Simulation summary

monoclinic SnSiO<sub>4</sub> (P2<sub>1</sub>) by HSE06@PBE -> calculated smallest direct gap 4.288 eV
Pt2NiCu3 (P-3m1), +2% biaxial strain in the (0001) plane by PBEsol -> net moment 0.16 μB/atom